DFT results

At the GGA-PBEsol level, MoNi₃ [Pm3̄n] (remark: without LO-TO splitting) shows a highest zone-center phonon of 406 cm⁻¹. According to HSEsol+SOC, Nb2NiBi [P21/m] has a volume of 17 Å³ per atom. At the r²SCAN level, MnTiCl₆ [R3̄] (+3.38% shear strain between [11-20] and [0001]) shows a largest spin moment on one atom of 4.475 μB, an energy relative to the unstrained cell of 2.135 meV/atom and a shear stress of 0.888 GPa. According to HSE06, CaMgGe [P6̄2m] (+1.6% uniaxial strain along [0001]) has a computed band gap of 0.2 eV. At the GGA-PBEsol level, Pd2Bi [Cmc21] shows a volume of 18 Å³ per atom. According to rigid-ion Morse (force field), TiSiO₄ (titanium orthosilicate) [Pmmm] (-3% biaxial strain in the (001) plane) has an energy relative to the unstrained cell of 33.12 meV/atom and a mean in-plane stress, positive in tension of -19.85 GPa. According to GGA-PBEsol, MgMnCo₂ [R3̄m] (on the lattice of MgMnRh2) (remark: doubtful) has a mean distance to the nearest neighbour of 2.587 Å and a mean distance from the Co site to its 8 nearest neighbours of 2.615 Å. According to GGA-PBEsol, KTaSe₂ [P6₃/mmc] has a volume of 22 Å³ per atom. According to vdW-DF-C09, AgZn₂AlSe₄ [Pm] has a formation energy of -0.5 eV per atom. According to GGA-PBEsol, V₇Ru [I4/mmm] has a reflectance at 589 nm of 63.24 %, a refractive index at 589 nm of 3.559, an extinction coefficient at 589 nm of 4.236, a refractive index at 193 nm of 0.816 and an extinction coefficient at 193 nm of 2.378. At the TM level, Cr₂Mn₃Al [P4/mmm] (+1.5% biaxial strain in the (100) plane, other dimensions held) shows a density of states within about 0.2 eV of the Fermi level of 0.596 states/eV per atom and a mean in-plane stress, positive in tension of 10.41 GPa. According to r²SCAN, Cu2HgSiO4 [Pmn21] (-1.5% uniaxial strain along [010]) has a volume of 12 Å³ per atom.